* BC3La2 (space group Amm2): DFT-PBEsol mean atomic volume 17.2 Å3/atom
* monoclinic nickel tungstate, neutral W-on-Ni antisite defect (W(Ni)), vs. pure elements, 24 atoms/cell: DFT-r2SCAN (remark: not the ground state) energy of formation 1.23 eV
* hcp strontium(10-10) surface, 14.5 Å thick: LDA (VWN) mean density of states in a window of roughly ±0.2 eV centred on E_F 1.343 states/eV per atom
* Ti6C5N (space group C2/m), S substituting for C (site 1 of 3), 1 in 15: SevenNet-0 (machine-learned potential) ΔE_sub -1.06 eV
* Cd2SeTe2Zn (space group Imm2): PBE0@PBE theoretical smallest valence-to-conduction band gap at the same k-point 2.005 eV
* Si2TiZr (space group Pmn21): DFT-PBEsol mean density of states in a window of roughly ±0.2 eV centred on E_F 0.296 states/eV per atom
* Zr2Se3S (space group Cm), sheet, 1 layer: PBE+D3(BJ) ionisation energy 5.65 eV
* HfN2Ti (space group P-6m2), neutral N vacancy (V(N)), 36-atom supercell: DFT-PBEsol mean radial displacement of the defect's first coordination shell (positive outward) 0.042 Å, max. displacement of host atoms 0.124 Å
* AlGaP2(11-20) surface (space group R3m), 3.9 Å thick: DFT-PBE ionisation energy 5.82 eV
* wurtzite indium antimonide(11-20) surface, 9.4 Å thick: DFT-PBE surface energy 0.31 J m⁻²
* AlGaIn2O6 (space group R3): DFT-PBE mean atomic volume 11.0 Å3/atom
* HfZrH4 (space group C2/m), (010) surface, 7.0 Å film: DFT-PBEsol WF 3.00 eV
* AlCo2Fe3(110) surface (space group P4/mmm), 3.9 Å thick: DFT-r2SCAN (remark: doubtful: it includes the strain energy of another functional's geometry) surface energy 2.13 J m⁻²
* GaInP2(100) surface (space group Pmn21), 8.0 Å thick: HSE06@PBE theoretical smallest valence-to-conduction band gap at the same k-point 2.591 eV; vs experimental value: bulk Ga0.5In0.5P (alloy, F-43m): band gap 1.9 eV (298 K, direct, random alloy (disordered Ga/In))
* Co2Fe, slab cut parallel to the (0001) plane, t_film ≈ 12 Å, surface ∥ parent {111}_cubic, outermost Co → Pd: DFT-PBE max. atomic spin moment m_s 2.708 μB
* CoIrNiRuSi8 (space group Pmm2): DFT-PBE (remark: doubtful: it includes the strain energy of another functional's geometry) mixing energy relative to RuCo2NiSi8 and RuIr2NiSi8 in the Pmmm structure 2.744 meV atom⁻¹
* anatase hafnia(100) surface, 6.0 Å thick: HSE06@PBE theoretical smallest valence-to-conduction band gap at the same k-point 6.074 eV; vs experimental value: bulk HfO2 (phase not stated): smallest direct gap 5.9 eV
* trigonal tellurium(0001) surface, 17.9 Å thick: DFT-PBEsol (remark: doubtful: it includes the strain energy of another functional's geometry) surface energy 0.47 J m⁻²
* Mo3S4Se2 (space group Cm), 2D form, 1-layer: DFT (LDA) (remark: doubtful) electron affinity 4.35 eV
* Ge2HfN8Si3 (space group Cm): revTPSS (remark: doubtful: it includes the strain energy of another functional's geometry) formation enthalpy -0.64 eV per atom
* HZO(010) surface (space group Pmmn), 3.6 Å thick: DFT-PBE ionisation energy 6.21 eV
* Al4As2InP3 (space group Cm), neutral P vacancy (V(P)) (site 2 of 3), 30-atom supercell: DFT-PBE mean radial displacement of the defect's first coordination shell (positive outward) -0.146 Å, max. displacement of host atoms 0.530 Å
* wurtzite gallium nitride (space group P63mc), Sb atom occupying a Ga lattice site (Sb(Ga)), +0.75% (0001) epitaxial strain, dopant fraction 1/18: HSE06@PBE theoretical largest energy gap near the Fermi level 1.654 eV, theoretical energy gap between occupied and unoccupied states 1.041 eV; vs experimental value: undoped GaN (hexagonal, P63mc): band gap 3.44 eV (298 K)
* Na2Li2TeSe (space group R3m), (11-20) surface, 7.1 Å film: DFT-PBEsol theoretical electronic band gap 2.22 eV